At the DFT-r2SCAN level, HfN (Fm-3m, #225) (remark: not checked against measurements) shows a bulk ballistic conductance per area at 300 K (along [110]) of 1.15 ×10¹⁵ S/m².
At the RPBE on rescaled r²SCAN geometries level, AlSc (Pm-3m, #221) (remark: not checked against measurements) shows a bulk ballistic conductance per area at 300 K (along [10-1]) of 0.388 ×10¹⁵ S/m².
According to PBEsol + non-self-consistent spin-orbit coupling on rescaled r²SCAN geometries, AlNb3 (Pm-3n, #223) (remark: not checked against measurements) has a bulk ballistic conductance per area at 300 K (along [110]) of 0.935 ×10¹⁵ S/m².
At the RPBE on rescaled r²SCAN geometries level, Ta2N (P-3m1, #164) (remark: not checked against measurements) shows a bulk ballistic conductance per area at 300 K (along [10-10]) of 0.682 ×10¹⁵ S/m².
At the RPBE on rescaled r²SCAN geometries level, PdSi (Pnma) (remark: not checked against measurements) shows a bulk ballistic conductance per area at 300 K (along [100]) of 0.581 ×10¹⁵ S/m².
At the RPBE on rescaled r²SCAN geometries level, Cu3Al (Pmmn) (with the a axis shorter than b) (remark: not checked against measurements) shows a bulk ballistic conductance per area at 300 K (along [100]) of 1.01 ×10¹⁵ S/m².
At the PBEsol + non-self-consistent spin-orbit coupling on rescaled r²SCAN geometries level, TaN (Fm-3m, #225) (remark: not checked against measurements) shows a bulk ballistic conductance per area at 300 K (along [1-21]) of 1.59 ×10¹⁵ S/m².
At the PBEsol + non-self-consistent spin-orbit coupling on rescaled r²SCAN geometries level, Al3Os2 (I4/mmm, #139) (remark: not checked against measurements) shows a bulk ballistic conductance per area at 300 K (along [1-10]) of 0.554 ×10¹⁵ S/m².